Computed values

With HSE, we obtain for Tl6SI4 (P4/mnc, no. 128) an electronic permittivity of 6.49, a refractive index of 2.55, a birefringence of 0.071, a reflectance below the gap of 0.190 and an electronic polarisability of 61.9 Å³ per formula unit.
Calculations on K2SnCl6 (P21/c) with r2SCAN and r2SCAN+rVV10 yield an electronic permittivity of 2.81, an ionic permittivity of 2.79, a refractive index of 1.68, a birefringence of 0.003, a reflectance below the gap of 0.064 and an electronic polarisability of 21.8 Å³ per formula unit. Experimentally, K2SnCl6 (Fm-3m) has a refractive index of 1.657 (single crystal, at 589 nm, 298 K).